Crystal, Space group, Case, Theory, Remark, ΔE_sub [eV]
ZrV2, P63/mmc, "Mo substituting for V (site 2 of 2), 1 in 24", DFT (r2SCAN), -, -0.7
Hf8C3N4, C2/m, "Si substituting for C (site 1 of 2), 1 in 6", hybrid DFT (HSE06), -, 4.0
CaAg2, Imma, "Zr substituting for Ca, 1 in 8", DFT-PBEsol, doubtful, 1.6
NbCu3S2Te2, #35, "I_{Te}, 1 in 8", DFT-PBEsol, doubtful, 0.8
KRuO3, R-3m, "Fe substituting for Ru, 1 in 8", AM05, doubtful: it includes the strain energy of another functional's geometry, -0.4
Al7N2As5, #8, "Se_{As} (site 3 of 3), 1 in 10", DFT (r2SCAN), -, -0.2
TiW2NbO8, Pmm2, "Sc substituting for W (site 2 of 2), 1 in 4", hybrid DFT (HSE06), -, -7.1
IrCr3, #223, "Ru_{Cr}, 1 in 24", MS-B86bl, doubtful: it includes the strain energy of another functional's geometry, 0.1
VAg3S3Se, #160, "Mg_{Ag}, 1 in 12", DFT-PBEsol, -, -1.7
Co2NiS4, #141, "In_{Ni}, 1 in 4", PET-OMat-S (machine-learned potential), -, 0.6
PdCu3N, Pm-3m, "Pt substituting for Pd, 1 in 8", DFT-PBEsol, -, 0.4
VCr3MgS8, #160, "Pb_{Cr}, 1 in 6", MACE-MPA-0 (machine-learned potential), -, 1.8
Ni2YCaAs2, #194, "Cu_{Ni}, 1 in 12", hybrid DFT (HSE06), -, 0.1
rhombohedral KNbO3, R3m, "Se substituting for Nb, 1 in 9", DFT (r2SCAN), -, 9.5
Sn2Pb3MgTe6, #2, "S_{Te} (next to 3 Pb and 3 Sn), 1 in 18", DFT (r2SCAN), -, -0.2
WNb3CN3, #156, "O_{N} (site 1 of 3), 1 in 12", DFT-PBEsol, -, -1.3
Al3Ga4MgBa2, #21, "Pb_{Ga} (site 3 of 3), 1 in 12", PET-OMat-S (machine-learned potential), -, 0.3
Al2PAs, #1, "Sb_{As} (site 4 of 4), 1 in 8", hybrid DFT (HSE06), doubtful: it includes the strain energy of another functional's geometry, 1.2
BeSr3N2O, #123, "Ga_{Be}, 1 in 4", DFT (r2SCAN), -, 2.3
ε-Ti2N, #136, "O_{N}, 1 in 8", MACE-MPA-0 (machine-learned potential), -, -1.6
ZrSe2, #129, "As_{Se} (8-fold site), 1 in 16", N12, doubtful: it relaxed to a cell whose proportions differ from the given one's by over 8%, 0.2
Ni5ZrSi, #123, "Fe_{Ni} (12-fold site), 1 in 20", DFT-PBEsol, -, 0.5
BiScSr2O6, #14, "Ba_{Sr}, 1 in 8", hybrid DFT (HSE06), -, 0.2
Cu3Au-type Cu3Pd, -, "Nb_{Cu}, 1 in 24", MACE-MPA-0 (machine-learned potential), -, 0.2